DFT results

Formula & System & Method & Spacing between the facing atomic planes of layers 1 and 2 (from the bottom) [Å] & Spacing between the facing atomic planes of layers 2 and 3 (from the bottom) [Å] & Spacing between the facing atomic planes of layers 3 and 4 (from the bottom) [Å] & Spacing between the facing atomic planes of layers 4 and 5 (from the bottom) [Å] & Spacing between the facing atomic planes of layers 5 and 6 (from the bottom) [Å] \\
\hline
6-layer stack of WSe$_{2}$ in AbA BcB CaC AbA CaC BcB stacking & stacking order: bottom → top, anions: uppercase & r²SCAN+rVV10 & 3.276 & 3.267 & 3.266 & 3.266 & 3.275 \\